Simulation summary

| compound | space group | functional | result |
|---|---|---|---|
| CuHg8Zn3Se12 | P1 | r2SCAN+rVV10 | density 7.41 g/cm³; energy above competing phases 33 meV/atom; cohesive energy 2.34 eV/atom; states at Fermi level 0.27 per eV per atom |
| CaSiP2 | P41212 | an optimally tuned hybrid | computed band gap 1.87 eV |
| BiCuTe2 | P3m1 | r2SCAN+rVV10 | density 7.53 g/cm³; energy above competing phases 42 meV/atom; cohesive energy 3.07 eV/atom |
| Zr6C3O2 | C2/m | r²SCAN | elongation of the equilibrium shape 1; flatness of the equilibrium shape 1.279; share of the equilibrium shape on its main form of face 54 %; mean surface energy of the equilibrium shape 1.73 J/m²; formation energy of a 5 nm particle -1.473 eV per atom; sphericity of the equilibrium shape 0.85 |
| Sc8CoNi2 | C2/m | r²SCAN | elongation of the equilibrium shape 1.05; flatness of the equilibrium shape 1.01; share of the equilibrium shape on its main form of face 21 %; mean surface energy of the equilibrium shape 1.393 J/m²; formation energy of a 5 nm particle -0.026 eV per atom; sphericity of the equilibrium shape 0.95 |
| KCuSe4(001) slab | P212121 | r2SCAN+rVV10 | ionization energy 4.31 eV |
| Na2MnSnO4 | P2/c | r2SCAN+U | energy of formation -1.99 eV/atom |
| YRuO4(010) slab | Pc | r²SCAN | surface energy 1.24 J/m2 |